Computed values

MACE-MPA-0 (machine-learned potential) run on ZrW2TiSi4 in No. 6 (remark: doubtful: it relaxed to a cell whose proportions differ from the given one's by over 8%) finished: bulk modulus = 161 GPa
r2SCAN run on rocksalt SnTe in No. 225 finished: bulk modulus = 44 GPa; vs observed: bulk modulus = 42 GPa (rock-salt)
PET-OMAD-S (machine-learned potential) run on TaNbN2 in P-6m2 finished: bulk modulus = 305 GPa
PET-OMat-S+D3(BJ) (machine-learned potential) run on K3LiCr2O8 in No. 164 finished: bulk modulus = 37 GPa
rigid-ion Morse (force field) run on TiO2 in No. 136, at the lattice parameters of SnO2 finished: bulk modulus = 108 GPa; vs observed: unstrained TiO2 (rutile, P42/mnm): bulk modulus = 206 GPa
PET-OMat-S (machine-learned potential) run on HfWN2 in P-6m2 finished: bulk modulus = 300 GPa
PET-OMAD-S (machine-learned potential) run on CuAlSiSe4 in No. 40 finished: bulk modulus = 40 GPa
MACE-MPA-0 (machine-learned potential) run on CoAg2Cu2 in No. 160 finished: bulk modulus = 117 GPa
PBE+D3(BJ) run on InGaTe2 in R3m finished: bulk modulus = 25 GPa
r2SCAN run on Heusler Co2MnSi in Fm-3m finished: bulk modulus = 237 GPa
PET-OMat-S+D3(BJ) (machine-learned potential) run on In2GaSb3 in I-4m2 finished: bulk modulus = 44 GPa
PBEsol run on VIrSi in No. 216 finished: bulk modulus = 218 GPa